According to r²SCAN, CuNi6Ge in P-6m2 has a density of states within about 0.2 eV of the Fermi level of 0.945 states/eV per atom, a spin polarisation near the Fermi level of -60.90 % and a largest spin moment on one atom of 0.424 μB.

According to MACE-MPA-0 (machine-learned potential), BiHfBa2O6 in P-1 ((010) in-plane biaxial strain of -1.6%) (remark: doubtful) has an energy relative to the unstrained cell of 5.722 meV/atom and a mean in-plane stress, positive in tension of -3.636 GPa.